We ran PBEsol on a neutral phosphorus-site vacancy (V_P) in GaAlNP (R3m, rhombohedral) (supercell size: 28 atoms) and found that its theoretical HOMO-LUMO energy gap ΔEHL is 0.000 eV.
We ran PBE on a neutral Cu interstitial in Mg3Sb2 (P-3m1) (30-atom cell) and found that its theoretical HOMO-LUMO energy gap ΔEHL is 0.000 eV.
We ran AM05 on germanium-site bismuth (Bi_Ge) (site 3 of 5) in Ge₅Si₉ (R3m, rhombohedral) (dopant: Bi, 20%) and found that its theoretical HOMO-LUMO energy gap ΔEHL is 0.000 eV.
We ran HSE06+D3(BJ) on In₃Al₂NAs₄ (Cm, monoclinic) and found that its theoretical HOMO-LUMO energy gap ΔEHL is 0.132 eV.
When a neutral Sb-on-Co antisite in CoSbS (P213) (24-atom cell) is calculated with RPBE, the theoretical HOMO-LUMO energy gap ΔEHL is 0.115 eV.
When oxygen-site nitrogen (N_O) (site 1 of 2) in ordered Ge₀.₅Si₀.₅O₂ (C222₁, orthorhombic) (1 of 16 replaced) is calculated with HSE06@PBE, the theoretical HOMO-LUMO energy gap ΔEHL is 3.047 eV, the total spin magnetic moment of the cell is 1 Bohr magnetons and the largest single-site spin moment (m_max) is 0.297 Bohr magnetons.
We ran PBE on gallium-site lead (Pb_Ga) in ordered Ga₀.₂₅Al₀.₇₅Sb (R3m, rhombohedral) (1 of 4 replaced) and found that its theoretical HOMO-LUMO energy gap ΔEHL is 0.000 eV.
We ran HSE06 on indium-site cadmium (Cd_In) in InGa₃TeSe₃ (P3m1, trigonal) (1 of 4 replaced) and found that its theoretical HOMO-LUMO energy gap ΔEHL is 0.000 eV.
When gallium-site zinc (Zn_Ga) (site 3 of 3) in Ga₃AlN₃P (Cm, monoclinic) (dopant: Zn, 5.56%) is calculated with r2SCAN, the theoretical HOMO-LUMO energy gap ΔEHL is 0.000 eV.
When Ge₅Si₇ (P3m1, trigonal) is calculated with LDA, the theoretical HOMO-LUMO energy gap ΔEHL is 0.152 eV.
When a neutral C vacancy (site 2 of 3) in Ge2Si7C3 (Cm) (36-atom cell) is calculated with r2SCAN, the theoretical HOMO-LUMO energy gap ΔEHL is 0.000 eV.
When GaIn3As4 (R3m) is calculated with r2SCAN, the theoretical HOMO-LUMO energy gap ΔEHL is 0.000 eV.
When indium-site tin (Sn_In) in ordered InP₀.₅Sb₀.₅ (P4̄m2, tetragonal) (dopant: Sn, 25%) is calculated with PBEsol+D3(BJ), the theoretical HOMO-LUMO energy gap ΔEHL is 0.000 eV.
When Ir substituting for Ru (next to 6 Ge, 6 Ru and 1 Si) in Ru4Ge3Si (R3) (1 in 16) is calculated with LDA, the theoretical HOMO-LUMO energy gap ΔEHL is 0.000 eV.
When Bi₂SbTe₃ (P3m1, trigonal) is calculated with PBE+D3(BJ), the theoretical HOMO-LUMO energy gap ΔEHL is 0.072 eV.
We ran PBE0@PBE on oxygen-site nitrogen (N_O) (site 4 of 4) in ZnSiO₃ (Imm2, orthorhombic) (1 of 18 replaced) and found that its theoretical HOMO-LUMO energy gap ΔEHL is 3.184 eV, its total spin magnetic moment of the cell is 1 Bohr magnetons and its largest single-site spin moment (m_max) is 0.260 Bohr magnetons.
We ran PBEsol on P substituting for Se in HgSe (R3m) (under -1.2% of biaxial strain in the (111) plane, 1 in 16) and found that its theoretical HOMO-LUMO energy gap ΔEHL is 0.000 eV.
When magnesium-site copper (Cu_Mg) in ordered Mg₀.₅Zn₀.₅O (P3m1, trigonal) (1 of 9 replaced) is calculated with r2SCAN0, the theoretical HOMO-LUMO energy gap ΔEHL is 4.439 eV, the total spin magnetic moment of the cell is 1 Bohr magnetons and the largest single-site spin moment (m_max) is 0.825 Bohr magnetons.
We ran B3LYP on copper-site zinc (Zn_Cu) in CsCuO₂ (Cmcm, orthorhombic) (dopant: Zn, 25%) and found that its theoretical HOMO-LUMO energy gap ΔEHL is 2.154 eV, its total spin magnetic moment of the cell is 1 Bohr magnetons and its largest single-site spin moment (m_max) is 0.226 Bohr magnetons.
When nitrogen-site arsenic (As_N) (site 1 of 3) in ordered Ta₀.₄Nb₀.₆N (C2, monoclinic) (dopant: As, 10%) is calculated with LAK, the theoretical HOMO-LUMO energy gap ΔEHL is 0.030 eV.
When YSc₂N₃ (P4/mmm, tetragonal) is calculated with PBE, the theoretical HOMO-LUMO energy gap ΔEHL is 0.000 eV.
When phosphorus-site selenium (Se_P) in MgCuP (Pnma, orthorhombic) (dopant: Se, 25%) is calculated with r2SCAN, the theoretical HOMO-LUMO energy gap ΔEHL is 0.000 eV.
We ran HSE06 on Ta substituting for Sn in SnSSe (P-3m1) (under -0.8% of biaxial strain in the (0001) plane (on the ordered crystal's own axes), 25% Ta) and found that its theoretical HOMO-LUMO energy gap ΔEHL is 0.000 eV.
When C substituting for Ge in diamond-cubic Ge (Fd-3m) (1 in 32) is calculated with HSE06, the theoretical HOMO-LUMO energy gap ΔEHL is 0.169 eV.